## ZrAl2Ge (I4/mmm)
OFR2 results
modulus of elasticity in shear: 69 GPa
Young's modulus of elasticity: 172 GPa

## cotunnite-type barium dichloride
diffusion Monte Carlo on cohesion (with LDA's fixed nodes) results
DMC cohesive energy: 4.52 eV/atom
experimental value: cohesive energy = 1282 kJ/mol, or 4.429 eV per atom (298 K, standard enthalpy of atomisation)

## Ce3Rh2Ga2 (Pbcm)
r2SCAN results
mass per unit volume: 8.13 g/cc
signed distance to the hull of all other phases (positive above): 25 meV per atom
cohesion energy: 4.86 eV/atom
total DOS at the Fermi energy: 1.06 per eV per atom

## Mg2Rh3Si (Cmmm)
r2SCAN results
formation energy per atom: -0.77 eV/atom

## Li3RhH4 (Cmcm)
r2SCAN results
reaction energy for H2 evolution: 1.36 eV per molecule
relative mass loss Δm/m0 for the first H2 release step: 0.86 %

## CsGd2CuTe4 (C2/m)
r2SCAN results
mass per unit volume: 6.02 g/cc
signed distance to the hull of all other phases (positive above): -4 meV per atom
cohesion energy: 4.08 eV/atom

## Ca3Si4 (P6_3/m)
r2SCAN results
bulk modulus K: 61 GPa

## barium chlorate (Ba(ClO3)2) (Fdd2)
r2SCAN results
modulus of elasticity in shear: 13 GPa
Young's modulus of elasticity: 35 GPa

## Ti7Ni3 (P4/mmm)
r2SCAN results
mass per unit volume: 5.77 g/cc
signed distance to the hull of all other phases (positive above): 14 meV per atom
cohesion energy: 4.91 eV/atom
total DOS at the Fermi energy: 0.79 per eV per atom
experimental value: Ti7Ni3 (amorphous): density = 5.54 g/cm³

## Y4Ga2O9 (P2_1/c)
r2SCAN results
theoretical E_gap: 4.28 eV

## chalcopyrite CuBSe2 (I-42d)
PBEsol results
formation energy per atom: -0.13 eV/atom

## (10-12) FeCo3Al2 surface (P-3m1)
r2SCAN results
electron work function: 4.80 eV

## discandium trisulfide (Sc2S3) (Fddd)
HSE06 results
theoretical lowest direct bandgap: 2.02 eV
experimental value: band gap = 2.8 eV

## Fe5Ga3Ge2 (Cmcm), (110) surface
r2SCAN results
electron work function: 4.60 eV

## Ho3ScO6 (R-3)
derived from HSE06 under pressure (with r²SCAN+rVV10's cells and pressures) results
remark: 4f levels left out
absolute value of the hydrostatic deformation potential of the HSE06 band gap: 5.64 eV

## (010) Ti2NbAl surface (Cmcm)
r2SCAN results
electron work function: 4.53 eV

## pseudobrookite-type Ga2TiO5
r2SCAN results
formation energy per atom: -2.51 eV/atom

## (010) Mn2Pd5Sn surface (Pbam)
r2SCAN results
surface formation energy: 1.48 J/m2

## InAlO3 (P6_3/mmc)
HSE06 results
net magnetic moment μ: 0.00 μ_B/atom

## Hg2CdZnS4 (I-42m)
r2SCAN results
electronic part of the relative permittivity at the r²SCAN level: 7.19

## rock salt lead polonide
r2SCAN results
net magnetic moment μ: 0.00 μ_B/atom

## ZrSe2S (P21/m)
HSE06 results
theoretical lowest direct bandgap: 1.39 eV
theoretical SOC-corrected band gap: 1.24 eV

## RuB4 (Pmmn), (100) surface
r2SCAN results
surface formation energy: 2.14 J/m2

## La2Au2Cd (P4/mbm)
r2SCAN results
V/N: 26.7 A^3/atom